Calculated properties

Compound & Symmetry & Method & CIELAB lightness L* & a* (CIELAB colour) & b* coordinate in CIELAB colour space & Metric chroma C*$_{ab}$ \\
\hline
ScW$_6$Mo$_5$ & Immm & DFT-r2SCAN & 80 & 1 & 2 & 2 \\